First-principles data

When a Ga atom (bonded to 4 O; 3.25 Å from the defect) at an O vacancy (charge 0; the missing O was bonded to 1 In, 1 Ga and 2 Zn; nearest metals Ga at 1.7 Å, Zn at 1.9 Å, Zn at 2.0 Å, In at 2.9 Å and Ga at 3.2 Å) in amorphous In-Ga-Zn-O (In:Ga:Zn = 4:2:3) is calculated with HSE06 on r2SCAN geometries (remark: such values missed their lab check; a learned potential made the glass), the NQCC C_Q for Ga-71 is 21.8 MHz.